Computed values

formula  symmetry  method  remark  result
ZnAlSbTe  #160  r2SCAN+rVV10  -  formation energy -0.4 eV/atom
SrNb2O4  Pbcm  r2SCAN  -  bulk modulus 160 GPa
ZnSnO2  #12  r2SCANh  -  formation energy -1.4 eV/atom
SbAsSe3  #14  diffusion Monte Carlo on cohesion (with LDA's fixed nodes)  -  cohesive energy by diffusion Monte Carlo 2.87 eV per atom
RbLiCdO2  #12  r2SCAN  -  bulk modulus 53 GPa
MnVOF5·4H2O  #4  r2SCAN+U+rVV10  the magnetic order is undecided  magnetic moment 0.0 μB/atom
Cd2MnTe3  #156  r2SCAN  -  shear modulus 14 GPa; Young's modulus 37 GPa
Cu3Be  #123  r2SCAN  -  density 7.92 g/cm³; energy above competing phases 11 meV/atom; cohesive energy 3.91 eV/atom; states at Fermi level 0.27 per eV per atom
CsPOS2  #52  HSE06  -  calculated least direct gap 4.69 eV
NbMn2 Laves phase  -  r2SCAN  -  shear modulus 100 GPa; Young's modulus 232 GPa
Li2B2Se5  C2/c  G0W0@HSE06  -  least direct gap by G0W0 from HSE06 3.34 eV; excess of the least direct gap over the band gap by G0W0 from HSE06 0.22 eV
SnGe7Te8  #225  r2SCAN+rVV10  -  formation energy 0.0 eV/atom